Computed values

- CH$_3$C(CH$_3$)N adsorbate on an ε-TaN(10$\bar{1}$1) slab with N termination: RPBE//rev-vdW-DF2 (remark: the same calculation in rev-vdW-DF2 missed its lab check) energy of formation from CH$_4$(g), NH$_3$(g) and H$_2$(g) 2.08 eV
- wurtzite AlN with Zn on 8.33% of the cation sites and Hf on 8.33% of the cation sites, (0001) film at -2% biaxial strain, one quasi-random Al40Zn4Hf4N48 cell: r²SCAN (remark: the same calculation in r2SCAN+rVV10 missed its lab check) squared thickness-mode coupling factor k_t² 4.8 %
- Rh–CH$_3$C(O)CHC(CH$_2$)O bond cleavage in Rh(CH$_3$C(O)CHC(CH$_2$)O)(C$_2$H$_4$)$_2$*, yielding Rh(C$_2$H$_4$)$_2$* and CH$_3$C(O)CHC(CH$_2$)O*, on Rh(111): r²SCAN+rVV10//rev-vdW-DF2 (remark: the same calculation in rev-vdW-DF2 missed its lab check; the slab's lower magnetic state isn't used) E$_a$ from the adsorbed reactant 0.37 eV
- yttrium aluminum nitride YAl$_3$N$_4$ (No. 8), molybdenum substituting for yttrium, atomically ordered alloy: G₀W₀@r²SCAN + r²SCAN relaxation energies (remark: less sure for a partly filled d or f shell; an unsure finite-size correction; the host's gap may be too narrow; not converged with the cell's size; not checked against measurements) transition level ε(3+/2+) measured from the VBM 1.09 eV
- Mg-doped monoclinic Hf$_{0.5}$Zr$_{0.5}$O$_2$ (P21/c) with Mg on 3.12% of cation sites and charge-compensating vacancies on 1.56% of O sites, 0% biaxial strain relative to the polar phase's (111) plane, lowest-energy orientation for this phase, one Zr$_{16}$Hf$_{15}$MgO$_{63}$ SQS cell: r²SCAN (remark: not checked against measurements; the monoclinic phase is strongly distorted) relative energy with respect to the ferroelectric Pca2_1 film 28.6 meV per formula unit
- oxidative addition reaction PtCl2(CO)2 + NH3 → PtH(NH2)Cl2(CO)2 in the gas phase: r²SCAN-D4//ωB97X-D3(BJ) (remark: the same calculation in ωB97M-V missed its lab check on transition metals' reaction enthalpies) ΔH$_r$(T = 298 K) 163.9 kJ/mol
- bare Ru(0001), N atom (in C8H20N2Si; bonded to H, C and Si) of reacted SiH2(NHtBu)2 (split into C8H21N2Si (on Ru) and H (on Ru)), coverage 0.63 per nm²: RPBE ΔSCF on r²SCAN+rVV10 geometries (remark: its lab check passed, but had no case like this; other products may be lower) N 1s binding energy (referenced to the Fermi level, calibrated to one measured line) 397.87 eV
- 4H-carborundum, vanadium substituting for silicon, at the k site of Si, total magnetic moment 1 μ_B for q = 0 and 2 μ_B for q = -1: HISS (remark: such values missed their lab check) energy released on relaxing charge state 0 from the equilibrium geometry of charge state -1 to its own 0.43 eV, Huang–Rhys factor for lattice relaxation after the charge-state change -1 → 0, evaluated in charge state 0 4.8, effective mode energy in charge state 0, one-dimensional 0/-1 configuration coordinate 85 meV, energy released on relaxing charge state -1 from the equilibrium geometry of charge state 0 to its own 0.43 eV, Huang–Rhys factor for lattice relaxation after the charge-state change 0 → -1, evaluated in charge state -1 4.9, effective mode energy in charge state -1, one-dimensional 0/-1 configuration coordinate 83 meV
- gaseous IrHF3, name: trifluorohydridoiridium: ωB97M-V//ωB97X-D3(BJ) (remark: not checked against measurements) adiabatic ionisation potential (AIP) 10.25 eV, electron affinity (vertical) 2.49 eV, adiabatic electron affinity 3.78 eV, vertical detachment energy (VDE) of the anion 4.46 eV
- SiOₓ glass (x = 1.5, simulated as Si$_{44}$O$_{66}$), one H2O molecule, single-cell bottleneck in a ring containing 8 silicon and 6 oxygen atoms, center-to-nearest-atom distance 2.11 Å in the pristine glass, closest approach 1.64 Å between H and O: r²SCAN on r²SCAN+rVV10 geometries (remark: not checked against measurements; the glass is a bond-switching model) permeation activation energy E$_P$ (maximum along the most favorable pathway through the glass, measured from the free gas) 0.65 eV, diffusion barrier (highest point on the lowest-barrier path through the glass, relative to the lowest-energy site) 1.11 eV
- gas-phase dissociative ionization e⁻ + AlH(OMe)2 → AlH(OMe) + OCH3⁺ (rearranged) + 2 e⁻: ωB97M-V//ωB97X-D3(BJ) (remark: not checked against measurements) thermochemical onset at 0 K 12.12 eV
- scandium aluminum nitride ScAl$_7$N$_8$ (No. 8), boron substituting for scandium, atomically ordered alloy: r²SCAN net atomic charge of B from Bader analysis, defect charge state 0 2.19 e
- inward diffusion of H at the Si-terminated MnP-type RhSi(011) surface, axes b < a < c, 1.3 H atoms/nm², from its most stable site on the surface to that up to 2.15 Å deep: r²SCAN+rVV10 on rescaled rev-vdW-DF2 geometries (remark: not checked against measurements) overall barrier height excluding zero-point energy 1.18 eV
- amorphous Si$_{40}$C$_{44}$H$_{60}$ (SiC:H, [H] = 42 at.%), reaction Si-H + NH3 → Si-NH2 + H2 of one molecule with one Si-H bond, at one 1.5 Å bond picked for a low transition state, with the attacked Si bonded to 1 H and 3 C, and the leaving H to 1 Si, with the molecule beside it, before it reacts: r²SCAN+rVV10 (remark: the glass is a bond-switching model) distance between the attacked Si and the leaving H 1.50 angstrom, separation between the Si under attack and the incoming molecule's N 3.30 angstrom, distance d(N–H) between the molecule's N and the H being transferred 1.02 angstrom, d(H_leaving–H_transferred) 2.24 angstrom
- PH adsorbed on Si-terminated NiSi2(111): RPBE//rev-vdW-DF2 (remark: the same calculation in rev-vdW-DF2 missed its lab check) E$_{form}$ using PH$_3$ gas and H$_2$ gas as references -0.25 eV
- reaction H2* + Br* → HBr* + H* on Si-terminated C49-TiSi2(021) (axes a < c < b): r²SCAN+rVV10//rev-vdW-DF2 (remark: the same calculation in rev-vdW-DF2 missed its lab check) activation energy relative to the separately adsorbed reactants 1.47 eV
- intermetallic Ca$_3$Au$_4$ (No. 148), r²SCAN geometry: r²SCAN+SOC ρ₀λ product along a (constant mean free path approximation) 29.2 ×10⁻¹⁶ Ω m², (ρ₀λ)_c, constant mean free path 22.8 ×10⁻¹⁶ Ω m², product of bulk resistivity and electron mean free path ρ$_{0λ}$ (constant λ, conductivity averaged over directions) 26.7 ×10⁻¹⁶ Ω m²
- Sn-doped m-Hf$_{0.5}$Zr$_{0.5}$O$_2$ (P21/c), 6.25 cat% Sn, 0% biaxial strain relative to the polar phase's (111) plane, lowest-energy orientation for this phase, one Hf$_{15}$Zr$_{15}$Sn$_2$O$_{64}$ SQS cell: LDA (remark: not checked against measurements; the monoclinic phase is strongly distorted) smallest pseudocubic lattice constant 5.025 angstrom, intermediate axis length of the pseudocubic unit cell 5.137 angstrom, longest pseudocubic lattice constant 5.343 angstrom
- Si-F bond cleavage in SiH$_2$(SiH$_3$)-F (cluster model of halogen-etched Si) by aqueous OH⁻, 3 additional explicit water molecules, 1 M etchant, associative mechanism: DLPNO-CCSD(T)/CBS//B3LYP-D4 plus ωB97M-V/SMD solvation (remark: this method missed its lab check; no saddle was found, so a constrained structure stands in for it; in ωB97M-V/SMD it lies below a neighboring minimum, so is no barrier from that side) ΔG at 25 °C from the separated reactants to the first transition state (Si–O bond formation with hydrogen transfer) 34.9 kJ/mol
- InGaZnO$_4$ quenched into the amorphous state at 270 K ps⁻¹, O atom (bonded to 1 In, 1 Ga and 2 Zn; 3.94 Å from the defect) at interstitial H (charge +1; as a hydroxyl; nearest metals Zn at 2.3 Å, Zn at 2.4 Å, Ga at 2.5 Å, Ga at 2.8 Å and In at 3.2 Å): r²SCAN (remark: not checked against measurements; a learned potential made the glass; without the cell's charged background, about 0.2 eV higher per unit of positive charge; with the core hole its sign may differ) initial-state O 1s core-level shift (CLS) from the mean O binding energy in the defect-free film -0.10 eV, change in the atom's initial-state O 1s binding energy on introducing the defect -0.13 eV
- oxidative addition reaction RhCl(PF3)2 + Si2H6 → Rh(SiH3)2Cl(PF3)2 in the gas phase: ωB97M-V//ωB97X-D3(BJ) (remark: this method missed its lab check on transition metals' reaction enthalpies; the bond is only partly broken in the product) ΔH$_r$(T = 298 K) -134.8 kJ/mol, Gibbs free energy change for the reaction at 100 °C and 1 bar -68.1 kJ/mol, Gibbs free energy change for the reaction at 200 °C and 1 bar -49.7 kJ/mol, Gibbs free energy change for the reaction at 300 °C and 1 bar -31.5 kJ/mol, Gibbs free energy change for the reaction at 400 °C and 1 bar -13.3 kJ/mol
- amorphous Si$_2$N$_2$O terminated with 1.7 NH$_2$, 3.4 OH and 3.4 NH groups per nm², etch step (*NH)(*O)SiF2 + H2O(g) → (*NH)SiF2(OH) + *OH (H2O breaking the Si-O back bond; once the site has reacted with 1 HF), at the Si that starts bonded to F at 1.58, F at 1.60, O at 1.62 and N at 1.68 Å, whose 1.62 Å bond breaks, 1.18 nm² cell: r²SCAN+rVV10 (remark: one patch of a glass that a learned potential made; one site of one small amorphous model; the surface is metastable, as it has a lower form) vibrational zero-point correction to ΔE‡ with respect to the pre-reaction adsorption complex -0.10 eV, zero-point vibrational energy (ZPVE) contribution to the transition state energy relative to isolated reactants 0.00 eV, zero-point contribution to the adsorption energy of the reactant 0.1 eV
- wurtzite gallium mononitride, iron-vacancy pair (Fe$_{\mathrm{Ga}}$–V$_{\mathrm{Ga}}$), charge -3, spin 5/2, about C1 symmetry, nucleus: N with 1 Fe at 1.83 Å and 2 Ga at 1.85 to 1.86 Å, 1.83 Å from the atom with the most spin: DD-PBE0 on HSE06 geometries ¹⁴N isotropic hyperfine coupling constant 6.67 MHz, nitrogen-14 anisotropic hyperfine parameter (A∥ − a)/2 1.46 MHz, C$_Q$(¹⁴N) 1.22 MHz, N↑ − N↓ in the atom's Voronoi cell 0.365 electrons
- nonpolar layered hexagonal GaN with its layers kept flat and 33.3% of its cation sites taken by Sc in unbroken chains along c, Ga$_{32}$Sc$_{16}$N$_{48}$ periodic cell, no epitaxial constraint, relaxed lattice: LDA (remark: not checked against measurements) energy relative to the wurtzite-type (B4) structure 192.3 meV per formula unit